Simulation summary

hafnium zirconium nitride HfZr₅N₄ (space group C2/m)
functional: anisotropic Eliashberg theory in r²SCAN
Tc within anisotropic Migdal-Eliashberg theory at the r2SCAN level: 3.6 K

MgZr5N6 (space group C2/m)
functional: anisotropic Eliashberg theory in r²SCAN
Tc within anisotropic Migdal-Eliashberg theory at the r2SCAN level: 7.0 K

BaErCd₄ intermetallic (space group P6/mmm)
functional: anisotropic Eliashberg theory in r²SCAN
Tc within anisotropic Migdal-Eliashberg theory at the r2SCAN level: 1.0 K

rock-salt YS (space group Fm-3m)
functional: anisotropic Eliashberg theory in r²SCAN
Tc within anisotropic Migdal-Eliashberg theory at the r2SCAN level: 4.9 K
experiment: superconducting temperature 1.9 K (NaCl type)

hafnium phosphide HfP (space group Fm3̄m)
functional: anisotropic Eliashberg theory in r²SCAN
Tc within anisotropic Migdal-Eliashberg theory at the r2SCAN level: 5.4 K

Y₃GeSe₂ (space group Immm)
functional: anisotropic Eliashberg theory in r²SCAN
Tc within anisotropic Migdal-Eliashberg theory at the r2SCAN level: 0.0 K

terbium selenide Tb₄Se₅ (space group I4/m)
functional: anisotropic Eliashberg theory in r²SCAN
Tc within anisotropic Migdal-Eliashberg theory at the r2SCAN level: 0.1 K

Ho₂Rh₃Sn₅ intermetallic (space group Cmc2₁)
functional: anisotropic Eliashberg theory in r²SCAN
Tc within anisotropic Migdal-Eliashberg theory at the r2SCAN level: 0.1 K